Calculated properties

DFT (r2SCAN) gives interstitial C in monoclinic ZrO2 (P21/c) (net spin 1 μB at charge +1 and 0 μB at charge 0) (remark: one charge is never the lowest (negative U); the host also self-traps holes; such barriers missed their lab check, and real ones can be far lower) a classical hole capture barrier at charge 0 from the configuration coordinate diagram of 0.69 eV and a Marcus activation energy for hole capture by the defect in charge state 0 of 0.50 eV. HSE06 on r²SCAN geometries predicts that an O atom (bonded to 1 Ga and 2 Zn; 3.05 Å from the defect) at interstitial H (charge -1; as a hydroxyl; nearest metals Zn at 2.4 Å, Zn at 2.5 Å, Ga at 2.6 Å, Zn at 2.7 Å and Ga at 2.9 Å) in amorphous Ga-Zn oxide (Ga:Zn = 1:1) (remark: such values missed their lab check; a learned potential made the glass; metals trap two of the electrons) has a ¹⁷O quadrupolar coupling constant C_Q of -4.74 MHz. DFT-PBEsol gives vacancy-mediated Sc diffusion on the Mg sublattice in periclase (magnesium oxide) (path: the lowest for long-range travel, charge -1) (remark: not checked against measurements) a migration energy of 2.86 eV, a ΔVm (> 0 if the migration barrier rises under compression) of 4.4 Å3, a strain derivative of the migration barrier for biaxial strain in the (001) plane (tensile positive), minimum over orientations of -151 meV/%, a strain derivative of the migration barrier for biaxial strain in the (001) plane (tensile positive), maximum over orientations of -14 meV/%, a min. dE_m/dε over orientations (uniaxial stress ∥ [110], tensile ε > 0) of -186 meV/% and a highest change in migration barrier per unit tensile strain over all orientations, uniaxial stress along [110] of 44 meV/%. rev-vdW-DF2 predicts that the reaction Hf(N(CH3)2)2Cp(NH)* → Hf(N(CH3)2)Cp(NH)* + N(CH3)2* on Hf/N-terminated HfN(100) (remark: this method puts whole depositions too far uphill) has a ΔE of reaction with adsorbates at infinite separation of -0.16 eV. BEEF-vdW on rev-vdW-DF2 geometries predicts that an ordered monolayer of the sulfonic acid C10H5F17O3S (R-SO3H → RSO3* + ½ H2, R = 1H,1H,2H,2H-perfluorodecyl) on pristine (111) facet of Au (2.75 molecules per nm², 1 per cell) (remark: this kind of calculation missed its lab check; such changes were mostly too negative; without the herringbone reconstruction) has a work function difference (coated minus uncoated) of 0.90 eV. PBEsol on rescaled r²SCAN geometries predicts that interstitial B in Nb4N3 (I4/mmm) (most stable site, B next to 6 Nb, B taken from α-rhombohedral B) (remark: not checked against measurements) has an energy of solution ΔE_sol (ZPE not included) of -0.97 eV. RPBE//rev-vdW-DF2 gives the cleavage of CH3 from Si(CH3)2(OC(CH3)(CHC(CH3)(O))) to form Si(CH3)(OC(CH3)(CHC(CH3)(O))) on Pt(111) (reactant and both products adsorbed) (remark: not checked against measurements) a ΔE of reaction with adsorbates at infinite separation of -0.49 eV. PBEsol + Kubo-Greenwood gives Co randomly substituted for Si in dicobalt silicide (Pnma) (3.1 per 100 lattice sites, or 9% of the Si sites, begun with parallel moments, atoms at rest, averaged over directions) (remark: may be somewhat high, as the method gives the perfect crystal a resistivity too; unreliable and perhaps mostly an artifact, as the method gives even the perfect crystal a sizable resistivity; the host has few or slow carriers, so it may be off severalfold; functionals differ widely on it; any ferromagnetism of this host is weak, and may not be real) a spin-up residual resistivity (spin parallel to the initial moments) of 140 uOhm cm and a spin-resolved residual resistivity for spin opposite to the starting magnetization of 310 uOhm cm.